compound & system & functional & remark & result \\
\hline
clean bixbyite In$_2$O$_3$(111) surface & Cl atom (in Cl4Ta; bonded to Ta, and to In of the surface; Cl-Ta 2.85 Å, Cl-surface In 2.52 Å) of reacted TaCl5 (split into Cl4Ta (on In and O) and Cl (on In)), at a coverage of 0.56/nm² & PBEsol ΔSCF on r2SCAN+rVV10 geometries & not checked against measurements; other products may be lower & E$_B$(Cl 2p3/2) minus mean E$_B$ of the 5 Cl bonded to Ta in gaseous TaCl$_5$ -2.51 eV \\
uncovered (111) face of gold & Cl atom (in Cl4Mo; bonded to Mo, and to Au of the surface; one of 2 alike) of the adsorbed product of the step MoCl5 → MoCl4* + Cl*, at a coverage of 0.86/nm² & PBEsol ΔSCF on r2SCAN+rVV10 geometries & not checked against measurements; the real surface's full reconstruction is left out; the product may have lower forms & BE(Cl 2p3/2) + Φ(adsorbate-free surface) − BE(Cl 2p3/2, Cl bonded to H in HCl gas) -4.37 eV \\